Computed values

Calculations on AlScCu2Se4 [Aem2, orthorhombic] with DFT-PBEsol (remark: doubtful: the gap is so narrow that the bands may be inverted) yield a conduction-band effective mass of 0.23 m_0.